Relaxed structures from a DFT study of the reaction I* + H* → HI(g) (recombinative desorption) at the two atoms of one dimer (Ge-I and Ge-H) on otherwise clean Ge(001)-2×1

They can include metastable forms and reference structures, such as a clean host or a free molecule. Learned potentials proposed many of the starting structures, and made any amorphous part.

A slab (Ge112H33I), relaxed in r2SCAN+rVV10 with the first 64 atoms held:
146
Lattice="16.001 0 0 0 16.001 0 0 0 25" pbc="T T F"
H 2 0.829 6
H 6 0.829 6
H 10.001 0.829 6
H 14.001 0.829 6
H 2 3.171 6
H 6 3.171 6
H 10.001 3.171 6
H 14.001 3.171 6
H 2 4.829 6
H 6 4.829 6
H 10.001 4.829 6
H 14.001 4.829 6
H 2 7.171 6
H 6 7.171 6
H 10.001 7.171 6
H 14.001 7.171 6
H 2 8.83 6
H 6 8.83 6
H 10.001 8.83 6
H 14.001 8.83 6
H 2 11.172 6
H 6 11.172 6
H 10.001 11.172 6
H 14.001 11.172 6
H 2 12.83 6
H 6 12.83 6
H 10.001 12.83 6
H 14.001 12.83 6
H 2 15.172 6
H 6 15.172 6
H 10.001 15.172 6
H 14.001 15.172 6
Ge 2 2 7
Ge 6 2 7
Ge 10.001 2 7
Ge 14.001 2 7
Ge 2 6 7
Ge 6 6 7
Ge 10.001 6 7
Ge 14.001 6 7
Ge 2 10.001 7
Ge 6 10.001 7
Ge 10.001 10.001 7
Ge 14.001 10.001 7
Ge 2 14.001 7
Ge 6 14.001 7
Ge 10.001 14.001 7
Ge 14.001 14.001 7
Ge 0 2 8.414
Ge 4 2 8.414
Ge 8.001 2 8.414
Ge 12.001 2 8.414
Ge 0 6 8.414
Ge 4 6 8.414
Ge 8.001 6 8.414
Ge 12.001 6 8.414
Ge 0 10.001 8.414
Ge 4 10.001 8.414
Ge 8.001 10.001 8.414
Ge 12.001 10.001 8.414
Ge 0 14.001 8.414
Ge 4 14.001 8.414
Ge 8.001 14.001 8.414
Ge 12.001 14.001 8.414
Ge 4.014 0 9.827
Ge 7.939 0 9.826
Ge 12.011 0 9.828
Ge 15.936 0 9.824
Ge 4.057 3.998 9.82
Ge 7.987 3.998 9.821
Ge 12.063 3.998 9.823
Ge 15.984 4.001 9.826
Ge 4.01 8 9.825
Ge 7.952 8 9.821
Ge 12.025 8 9.821
Ge 15.937 8.001 9.826
Ge 4.057 12.002 9.82
Ge 7.987 12.004 9.821
Ge 12.063 12.002 9.824
Ge 15.984 12.001 9.826
Ge 1.967 0.001 11.145
Ge 2.03 4.003 11.145
Ge 10.028 4.001 11.14
Ge 1.967 8.001 11.15
Ge 9.984 8.001 11.14
Ge 2.029 12.002 11.145
Ge 10.028 12.002 11.142
Ge 9.965 0 11.156
Ge 5.973 -0.001 11.333
Ge 13.971 0 11.332
Ge 6.027 3.989 11.318
Ge 14.028 4.006 11.334
Ge 5.98 8 11.315
Ge 13.974 8 11.338
Ge 6.027 12.009 11.318
Ge 14.028 11.994 11.334
Ge 2 2.002 12.532
Ge 10.008 2.007 12.54
Ge 2.002 6 12.541
Ge 10.048 5.996 12.51
Ge 2.003 10.004 12.536
Ge 10.047 10.005 12.51
Ge 2.001 14.002 12.536
Ge 10.008 13.996 12.544
Ge 6 2 12.796
Ge 14.005 2.001 12.791
Ge 5.977 5.995 12.765
Ge 13.988 5.998 12.804
Ge 5.976 10.003 12.766
Ge 13.988 10.002 12.805
Ge 6 13.998 12.795
Ge 14.005 13.999 12.79
Ge 8.094 6.001 14.044
Ge 8.093 9.999 14.045
Ge 0.09 1.871 14.13
Ge 8.089 1.857 14.136
Ge 3.91 2.128 14.129
Ge 11.922 2.131 14.136
Ge 3.914 5.865 14.138
Ge 11.889 5.906 14.127
Ge 0.084 6.128 14.129
Ge 0.086 9.868 14.128
Ge 3.911 10.129 14.136
Ge 11.888 10.096 14.127
Ge 3.914 13.867 14.132
Ge 11.924 13.87 14.139
Ge 0.088 14.126 14.131
Ge 8.087 14.142 14.138
Ge 11.02 -0.001 14.917
Ge 9.052 3.946 14.943
Ge 0.986 4.001 14.919
Ge 3.02 7.996 14.923
Ge 0.987 11.995 14.917
Ge 9.051 12.054 14.944
Ge 3.013 15.997 14.914
Ge 8.842 7.999 15.266
Ge 11.35 8.001 15.3
Ge 8.63 0 15.749
Ge 11.433 4.018 15.747
Ge 0.627 7.998 15.743
Ge 11.432 11.982 15.748
Ge 0.624 15.999 15.742
Ge 3.381 3.994 15.752
Ge 3.381 12 15.752
H 11.749 8.002 16.786
I 7.793 8.001 17.602
